Simulation summary

Within LDA, monoclinic Sn3S5Se in Cm is found to have a computed direct band gap of 1.103 eV.
monoclinic Bi2Br4ICl in Cm was studied in r2SCAN+D3(BJ), where its mean atomic volume equals 36.6 A^3/atom.